According to r²SCAN, C14 Os2Ce has an atomic volume of 18.2 Å³/atom.
According to r²SCAN, Mn5Fe in C2/m has a site magnetic moment (max.) of 3.69 μB, a saturation magnetisation μ_0M_s of 0.00 T and a modulus of the electron spin polarization P(E_F) of 0.00 %.
At the r2SCAN+rVV10 level, Al3GaO6 in No. 148 shows a shear modulus of elasticity of 147 GPa and an elastic modulus (E) of 371 GPa.
According to r2SCAN+rVV10, Sc2AsSe in No. 194 has an equilibrium crystal shape (ECS) elongation of 1.2, a flatness of the equilibrium crystal shape of 1, a dominant facet family's share of the equilibrium crystal shape (ECS) area of 48 %, an average surface energy γ_avg of the Wulff particle of 1.20 J/m2, a formation energy ΔE_f for a 5 nm crystallite of -1.597 eV atom⁻¹ and a Wulff shape sphericity Ψ of 0.94.
At the HSE06 level, MoBa3N4 in No. 61 shows a calculated band gap of 2.80 eV.
At the r²SCAN level, ZrScP in No. 62 shows an E_f of -1.15 eV atom⁻¹.
At the r2SCAN+rVV10 level, W7VSe16 in No. 187 (remark: the magnetic order is undecided) shows a net magnetic moment μ of 0.02 μB per atom.
According to r²SCAN, Sm4NiCd in F-43m has an atomic volume of 26.8 Å³/atom.
At the r²SCAN level, ZnNi2Ra in No. 51 shows a shear modulus of elasticity of 22 GPa and an elastic modulus (E) of 56 GPa.
According to r2SCANh, GaIn24Sc7S48 in No. 146 has a net magnetic moment μ of 0.00 μB per atom.
At the r2SCAN0 level, RhSn8Ge7F48 in Fmmm shows an atomic volume of 18.0 Å³/atom.
At the r²SCAN level, CuDySi in No. 194 (remark: 4f moments left out) shows a net magnetic moment μ of 0.00 μB per atom.